The (001) surface of Rb4ThO4 (C2/m) was studied in r²SCAN, where its VBM depth below vacuum equals 1.5 eV.
Within r²SCAN, the (111) surface of CsScO2 (Fd-3m) is found to have a VBM depth below vacuum of 3.3 eV.
Within r²SCAN, the (100) surface of Cu2HgSnTe2S2 (C2) is found to have a VBM depth below vacuum of 4.9 eV.
Within r²SCAN, the (001) surface of Tl2HfTe3 (P21/m) is found to have a VBM depth below vacuum of 4.0 eV.
Within r²SCAN, the (10-14) surface of calcite LuBO3 (R-3c) is found to have a VBM depth below vacuum of 6.5 eV.
The (102) surface of PrCuS2 (P21/c) was studied in r²SCAN (remark: 4f levels left out), where its VBM depth below vacuum equals 4.6 eV.
The (100) surface of Zn3SeS2 (Imm2) was studied in r²SCAN, where its VBM depth below vacuum equals 6.2 eV.
Within r2SCAN+rVV10, the (001) surface of AgIn2AsSe2 (I-4m2) is found to have a VBM depth below vacuum of 5.3 eV.
The (010) surface of Ba2YInSe5 (Cmc21) was studied in r²SCAN, where its VBM depth below vacuum equals 5.4 eV.
The (111) surface of Y4Zr3O12 (P-1) was studied in r²SCAN, where its VBM depth below vacuum equals 6.3 eV.
The (01-1) surface of Cu7V6O19 (P-1) was studied in r2SCAN+U+rVV10, where its VBM depth below vacuum equals 6.5 eV.
The (010) surface of CuMnVO4 (Cmcm) was studied in r2SCAN+U+rVV10, where its VBM depth below vacuum equals 6.3 eV.
The (001) surface of HfSe2Br2 (C2/m) was studied in r2SCAN+rVV10, where its VBM depth below vacuum equals 6.0 eV.
The (100) surface of α-elemental tin (Fd-3m) was studied in r2SCAN+rVV10, where its VBM depth below vacuum equals 4.5 eV. When Sn (α, Fd-3m) is measured, the ionisation energy is 4.51 eV (photothreshold).
The (100) surface of LaAs5 (P21/m) was studied in r²SCAN, where its VBM depth below vacuum equals 4.1 eV.
Within r2SCAN+rVV10, the (011) surface of CNSF5 (Pnma) is found to have a VBM depth below vacuum of 9.6 eV.
The (130) surface of Ca2CdP2 (Cmc21) was studied in r²SCAN, where its VBM depth below vacuum equals 3.7 eV.
The (31-1) surface of Ba2LaAg5Se6 (C2/m) was studied in r2SCAN+rVV10, where its VBM depth below vacuum equals 4.8 eV.
Within r²SCAN, the (201) surface of La8Sc7GaO24 (P-1) is found to have a VBM depth below vacuum of 6.0 eV.
The (116) surface of MgCd2Te3 (I-4m2) was studied in r2SCAN+rVV10, where its VBM depth below vacuum equals 5.7 eV.
The (11-20) surface of YInTe3 (R3m) was studied in r2SCAN+rVV10, where its VBM depth below vacuum equals 5.3 eV.
The (11-20) surface of SrAlSnH (P3m1) was studied in r2SCAN+rVV10, where its VBM depth below vacuum equals 4.1 eV.
The (110) surface of orthorhombic zinc germanium dinitride (Pna21) was studied in r2SCAN+rVV10, where its VBM depth below vacuum equals 5.1 eV.
The (001) surface of Tl2Hg3Se4 (C2/c) was studied in r2SCAN+rVV10, where its VBM depth below vacuum equals 5.1 eV.